Simulation summary

Sn2Si3C5 (R3m), +3% biaxial strain in the (10-10) plane, other dimensions held; MACE-MPA-0 (machine-learned potential); energy difference ΔE with respect to the unstrained lattice: 28.37 meV per atom; average in-plane stress (tensile positive): 11.02 GPa
Cu2 Ir1 N6 Re1 (R-3), at 8 gigapascals; PBEsol; theoretical VBM–CBM gap: 0.0 eV
Al1 Bi1 O4 (P3221); HSE06; theoretical minimum vertical band gap: 2.845 eV
TiTe2, sheet; WC; electron work function: 4.8 eV